Simulation summary

When aniline adsorbed on bare wurtzite ZnO(10-10) (coverage 0.75 per nm², intact) is calculated with r²SCAN+rVV10, the net Bader charge of the adsorbate is 0.15 e and the ΔE_vac on adsorption is -0.89 eV.
We ran rev-vdW-DF2 on SiHCl₂_ads on iridium (111) and found that its net Bader charge of the adsorbate is 0.43 e, its adsorbate-induced work function change, one adsorbate per 1.03 nm² is -0.15 eV and its highest harmonic vibrational frequency of the adsorbate is 2155 1/cm.
We ran r²SCAN+rVV10 on H₂S on partially silylated alpha-cristobalite SiO₂(101) with 2.4 OSiMe3 and 2.4 OH per nm² (coverage 0.61 × 10¹⁴ cm⁻², molecular state) (remark: one of several forms of this termination) and found that its net Bader charge of the adsorbate is 0.03 e and its ΔE_vac on adsorption is 0.03 eV.
When CH₄ adsorbed at the a-HfO₂ surface with an F density of 6.7 per nm² (coverage 0.84 × 10¹⁴ cm⁻², molecular state) is calculated with r²SCAN+rVV10 (remark: one small patch, and a learned potential made the glass; the surface is metastable, as it has a lower form), the net Bader charge of the adsorbate is 0.01 e and the ΔE_vac on adsorption is -0.15 eV.